Calculated properties

[RPBE//rev-vdW-DF2] adlayer of atomic Si on Si-terminated tetragonal WSi2(112), supercell area of 1.24 nm² (remark: not checked against measurements; the surface itself rearranges): mean formation energy per adsorbate at 7.2 per nm², against SiH4(g) and H2(g) = 0.11 eV, mean formation energy per adsorbate at 14.5 per nm², against SiH4(g) and H2(g) = 0.18 eV, mean formation energy per adsorbate at 16.9 per nm², against SiH4(g) and H2(g) = 0.24 eV
[RPBE//rev-vdW-DF2] an adlayer of atomic B on Ir(211), 1.09 nm² cell (remark: at best metastable in rev-vdW-DF2; lies above a mixture of thinner and denser layers in rev-vdW-DF2): mean formation energy per adsorbate at 7.3 per nm², against BH3(g) and H2(g) = -1.33 eV
[optB88-vdW//rev-vdW-DF2] layer of C adatoms on the (111) surface of NiSi with mixed Ni-Si termination, supercell area of 1.16 nm² (remark: not checked against measurements; the surface itself rearranges; at best metastable in rev-vdW-DF2): mean formation energy per adsorbate at 13.0 per nm², against CH4(g) and H2(g) = 2.34 eV
[rev-vdW-DF2] adlayer of Cp on Si-terminated MnP-type RhSi(011) (axes b < a < c), supercell area of 1.58 nm² (remark: not checked against measurements): mean formation energy per adsorbate at 5.1 per nm², against CH4(g) and H2(g) = 5.53 eV
[rev-vdW-DF2] adlayer of NbCp on Si-terminated NbSi2(10-12), supercell area of 1.53 nm² (remark: not checked against measurements; the surface itself rearranges; may be far too high, as forms that rebuild the surface were set aside): average formation energy per adsorbate at a coverage of 3.3 nm⁻², relative to bulk Nb and gas-phase CH4 and H2 = 3.86 eV, average formation energy per adsorbate at a coverage of 3.9 nm⁻², relative to bulk Nb and gas-phase CH4 and H2 = 4.10 eV
[RPBE//rev-vdW-DF2] an adlayer of atomic B on Rh(211), 1.07 nm² cell (remark: the surface itself rearranges): mean formation energy per adsorbate at 23.4 per nm², against BH3(g) and H2(g) = -1.26 eV
[optB88-vdW//rev-vdW-DF2] adlayer of SiCl on the Si-terminated (111) surface of NiSi2, supercell area of 1.15 nm² (remark: not checked against measurements; the surface itself rearranges): mean energy of formation per adspecies at a surface density of 6.9 nm⁻², relative to SiH4(g), HCl(g) and H2(g) = -1.14 eV, mean energy of formation per adspecies at a surface density of 7.8 nm⁻², relative to SiH4(g), HCl(g) and H2(g) = -1.11 eV
[r2SCAN+rVV10//rev-vdW-DF2] an adlayer of atomic Al on Al-terminated RuAl(100), 1.07 nm² cell (remark: not checked against measurements; lies above a mixture of thinner and denser layers in rev-vdW-DF2): ΔEf per adsorbate at 3.7 nm^-2 vs. Al(s), mean = 0.26 eV, ΔEf per adsorbate at 5.6 nm^-2 vs. Al(s), mean = 0.20 eV, ΔEf per adsorbate at 7.4 nm^-2 vs. Al(s), mean = 0.13 eV, ΔEf per adsorbate at 9.3 nm^-2 vs. Al(s), mean = 0.14 eV, ΔEf per adsorbate at 11.2 nm^-2 vs. Al(s), mean = 0.11 eV
[optB88-vdW//rev-vdW-DF2] an adlayer of acac on Al/Co-terminated CoAl(110), 1.6 nm² cell, acac: acetylacetonate (remark: not checked against measurements): mean energy of formation per adspecies at a surface density of 1.3 nm⁻², relative to CH4(g), H2O(g) and H2(g) = 3.36 eV, mean energy of formation per adspecies at a surface density of 3.1 nm⁻², relative to CH4(g), H2O(g) and H2(g) = 3.73 eV, mean energy of formation per adspecies at a surface density of 4.4 nm⁻², relative to CH4(g), H2O(g) and H2(g) = 4.27 eV
[optB88-vdW//rev-vdW-DF2] adlayer of acac on Ni-terminated δ-Ni2Si(100) (axes b < a < c), 1.57 nm² cell, acac: acetylacetonate (remark: not checked against measurements): mean energy of formation per adspecies at a surface density of 0.6 nm⁻², relative to CH4(g), H2O(g) and H2(g) = 3.91 eV, mean energy of formation per adspecies at a surface density of 1.3 nm⁻², relative to CH4(g), H2O(g) and H2(g) = 3.87 eV, mean energy of formation per adspecies at a surface density of 1.9 nm⁻², relative to CH4(g), H2O(g) and H2(g) = 3.84 eV, mean energy of formation per adspecies at a surface density of 3.2 nm⁻², relative to CH4(g), H2O(g) and H2(g) = 4.05 eV, mean energy of formation per adspecies at a surface density of 3.8 nm⁻², relative to CH4(g), H2O(g) and H2(g) = 4.17 eV, mean energy of formation per adspecies at a surface density of 4.5 nm⁻², relative to CH4(g), H2O(g) and H2(g) = 4.50 eV
[rev-vdW-DF2] an adlayer of atomic H on Si/Ti-terminated C54-TiSi2(131) (axes a < b < c), 1.11 nm² cell (remark: not checked against measurements): integral formation energy per adsorbate at 16.3 nm⁻², referred to gaseous H2 = -0.17 eV
[optB88-vdW//rev-vdW-DF2] HCOO adsorbed on Ni(111), supercell area of 0.85 nm² (remark: not checked against measurements; a forced packing, past saturation): mean energy of formation per adspecies at a surface density of 10.6 nm⁻², relative to H2O(g), CH4(g) and H2(g) = 1.75 eV
[r2SCAN+rVV10//rev-vdW-DF2] an adlayer of atomic B on Ru(10-11), 0.93 nm² cell: mean formation energy per adsorbate at 22.7 per nm², against BH3(g) and H2(g) = -1.47 eV, mean formation energy per adsorbate at 23.8 per nm², against BH3(g) and H2(g) = -1.46 eV
[RPBE//rev-vdW-DF2] atomic Br adlayer on Mo(111), supercell area of 1.2 nm² (remark: the surface itself rearranges; at best metastable in rev-vdW-DF2): integral formation energy per adsorbate at 11.6 nm⁻², referred to gaseous Br2 = -1.26 eV
[optB88-vdW//rev-vdW-DF2] Cl adatoms on the mixed Ru–Si-terminated (110) surface of CsCl-type RuSi, supercell area of 0.97 nm² (remark: not checked against measurements): integral formation energy per adsorbate at 8.2 nm⁻², referred to gaseous Cl2 = -1.60 eV, integral formation energy per adsorbate at 9.3 nm⁻², referred to gaseous Cl2 = -1.52 eV, integral formation energy per adsorbate at 10.3 nm⁻², referred to gaseous Cl2 = -1.37 eV, integral formation energy per adsorbate at 12.3 nm⁻², referred to gaseous Cl2 = -1.12 eV
[rev-vdW-DF2] layer of I adatoms on the Mo/N-terminated β-Mo2N(001) surface, supercell area of 1.08 nm² (remark: not checked against measurements): integral formation energy per adsorbate at 0.9 nm⁻², referred to gaseous I2 = -2.71 eV, integral formation energy per adsorbate at 1.9 nm⁻², referred to gaseous I2 = -2.70 eV, integral formation energy per adsorbate at 2.8 nm⁻², referred to gaseous I2 = -2.62 eV, integral formation energy per adsorbate at 3.7 nm⁻², referred to gaseous I2 = -2.56 eV, integral formation energy per adsorbate at 4.6 nm⁻², referred to gaseous I2 = -2.51 eV, integral formation energy per adsorbate at 5.6 nm⁻², referred to gaseous I2 = -2.47 eV
[RPBE//rev-vdW-DF2] SiH adsorbed on Co(0001), supercell area of 0.85 nm² (remark: not checked against measurements; lies above a mixture of thinner and denser layers in rev-vdW-DF2): mean formation energy per adsorbate at 4.7 per nm², against SiH4(g) and H2(g) = -0.70 eV, mean formation energy per adsorbate at 7.1 per nm², against SiH4(g) and H2(g) = -0.71 eV, mean formation energy per adsorbate at 10.6 per nm², against SiH4(g) and H2(g) = -0.63 eV, mean formation energy per adsorbate at 16.5 per nm², against SiH4(g) and H2(g) = -0.06 eV
[optB88-vdW//rev-vdW-DF2] (CH3)3CN adsorbed on W(110), supercell area of 1.78 nm² (remark: not checked against measurements): mean energy of formation per adspecies at a surface density of 0.6 nm⁻², relative to CH4(g), NH3(g) and H2(g) = 0.49 eV, mean energy of formation per adspecies at a surface density of 1.1 nm⁻², relative to CH4(g), NH3(g) and H2(g) = 0.44 eV, mean energy of formation per adspecies at a surface density of 1.7 nm⁻², relative to CH4(g), NH3(g) and H2(g) = 0.43 eV, mean energy of formation per adspecies at a surface density of 2.2 nm⁻², relative to CH4(g), NH3(g) and H2(g) = 0.40 eV, mean energy of formation per adspecies at a surface density of 2.8 nm⁻², relative to CH4(g), NH3(g) and H2(g) = 0.55 eV, mean energy of formation per adspecies at a surface density of 3.4 nm⁻², relative to CH4(g), NH3(g) and H2(g) = 0.75 eV
[r2SCAN+rVV10//rev-vdW-DF2] an adlayer of atomic F on Co/Si-terminated CoSi2(110), 1.21 nm² cell (remark: not checked against measurements; the surface itself rearranges; may be far too high, as forms that rebuild the surface were set aside): integral formation energy per adsorbate at 14.8 nm⁻², referred to gaseous F2 = -3.95 eV, integral formation energy per adsorbate at 16.5 nm⁻², referred to gaseous F2 = -3.83 eV, integral formation energy per adsorbate at 17.3 nm⁻², referred to gaseous F2 = -3.71 eV
[rev-vdW-DF2] adlayer of CH3C on the Si-terminated (10-12) surface of TaSi2, supercell area of 1.53 nm² (remark: not checked against measurements; the surface itself rearranges): mean formation energy per adsorbate at 7.9 per nm², against CH4(g) and H2(g) = 1.93 eV, mean formation energy per adsorbate at 8.5 per nm², against CH4(g) and H2(g) = 2.03 eV, mean formation energy per adsorbate at 9.8 per nm², against CH4(g) and H2(g) = 2.24 eV, mean formation energy per adsorbate at 10.5 per nm², against CH4(g) and H2(g) = 2.35 eV
[r2SCAN+rVV10//rev-vdW-DF2] MeC(NMe)2 adsorbed on the Al/Rh-terminated RhAl(110) surface, 1.77 nm² cell, Me-amd: N,N'-dimethylacetamidinate (remark: not checked against measurements): mean energy of formation per adspecies at a surface density of 0.6 nm⁻², relative to CH4(g), NH3(g) and H2(g) = 3.58 eV, mean energy of formation per adspecies at a surface density of 1.1 nm⁻², relative to CH4(g), NH3(g) and H2(g) = 3.57 eV, mean energy of formation per adspecies at a surface density of 1.7 nm⁻², relative to CH4(g), NH3(g) and H2(g) = 3.61 eV, mean energy of formation per adspecies at a surface density of 2.3 nm⁻², relative to CH4(g), NH3(g) and H2(g) = 3.64 eV, mean energy of formation per adspecies at a surface density of 2.8 nm⁻², relative to CH4(g), NH3(g) and H2(g) = 3.70 eV, mean energy of formation per adspecies at a surface density of 3.4 nm⁻², relative to CH4(g), NH3(g) and H2(g) = 3.72 eV
[RPBE//rev-vdW-DF2] Si-terminated TiSi(210) (unit cell with b < c < a) with an adsorbed layer of N(CH3)2, supercell area of 0.97 nm² (remark: not checked against measurements; the surface itself rearranges; a forced packing, past saturation): mean energy of formation per adspecies at a surface density of 7.2 nm⁻², relative to CH4(g), NH3(g) and H2(g) = 3.89 eV
[RPBE//rev-vdW-DF2] NH2 adsorbed on IrSi(011) with Si termination (axes b < a < c), supercell area of 1.57 nm² (remark: not checked against measurements; the surface itself rearranges; at best metastable in rev-vdW-DF2): mean formation energy per adsorbate at 15.3 per nm², against NH3(g) and H2(g) = 0.83 eV
[optB88-vdW//rev-vdW-DF2] an adlayer of SiH on Mo/Si-terminated tetragonal MoSi2(110), 1.25 nm² cell (remark: not checked against measurements; at best metastable in rev-vdW-DF2): mean formation energy per adsorbate at 11.2 per nm², against SiH4(g) and H2(g) = -0.44 eV
[RPBE//rev-vdW-DF2] atomic O adlayer on Cu(111), supercell area of 0.9 nm² (remark: the surface itself rearranges): integral formation energy per adsorbate at 5.5 nm⁻², referred to gaseous O2 = -1.24 eV, integral formation energy per adsorbate at 6.7 nm⁻², referred to gaseous O2 = -1.22 eV
[optB88-vdW//rev-vdW-DF2] MeC(NMe)2 adsorbed on the Co/Si-terminated CoSi(100) surface, 1.17 nm² cell, Me-amd: N,N'-dimethylacetamidinate (remark: not checked against measurements; at best metastable in rev-vdW-DF2; a forced packing, past saturation): mean energy of formation per adspecies at a surface density of 5.1 nm⁻², relative to CH4(g), NH3(g) and H2(g) = 4.42 eV
[r2SCAN+rVV10//rev-vdW-DF2] an adlayer of NH on Hf/N-terminated HfN(100), 1.03 nm² cell (remark: not checked against measurements; at best metastable in rev-vdW-DF2; the program warned about an electronic state; may be far too high, as forms that rebuild the surface were set aside): mean formation energy per adsorbate at 5.8 per nm², against NH3(g) and H2(g) = -0.41 eV
[optB88-vdW//rev-vdW-DF2] N(CH3)2 adlayer on the Al/Ni-terminated NiAl(110) surface, supercell area of 0.94 nm² (remark: not checked against measurements; the surface itself rearranges; at best metastable in rev-vdW-DF2; a forced packing, past saturation): mean energy of formation per adspecies at a surface density of 7.5 nm⁻², relative to CH4(g), NH3(g) and H2(g) = 2.79 eV
[optB88-vdW//rev-vdW-DF2] an adlayer of CH3O on Si-terminated Mo5Si3(110), 1.01 nm² cell (remark: not checked against measurements; the surface itself rearranges): mean energy of formation per adspecies at a surface density of 9.9 nm⁻², relative to CH4(g), H2O(g) and H2(g) = 0.29 eV
[r2SCAN+rVV10//rev-vdW-DF2] an adlayer of CH3O on N-terminated ε-TaN(10-11), 1.12 nm² cell (remark: not checked against measurements): mean energy of formation per adspecies at a surface density of 8.9 nm⁻², relative to CH4(g), H2O(g) and H2(g) = -0.58 eV, mean energy of formation per adspecies at a surface density of 10.7 nm⁻², relative to CH4(g), H2O(g) and H2(g) = -0.27 eV
[optB88-vdW//rev-vdW-DF2] an adlayer of atomic O on Sc/Si-terminated ScSi(010) (axes c < a < b), 1.16 nm² cell (remark: not checked against measurements; the program warned about an electronic state): integral formation energy per adsorbate at 0.9 nm⁻², referred to gaseous O2 = -4.14 eV
[optB88-vdW//rev-vdW-DF2] atomic C adlayer on Al-terminated Al3Ti(110), supercell area of 1.4 nm² (remark: not checked against measurements; the surface itself rearranges; lies above a mixture of thinner and denser layers in rev-vdW-DF2): mean formation energy per adsorbate at 2.1 per nm², against CH4(g) and H2(g) = 1.96 eV, mean formation energy per adsorbate at 4.3 per nm², against CH4(g) and H2(g) = 1.73 eV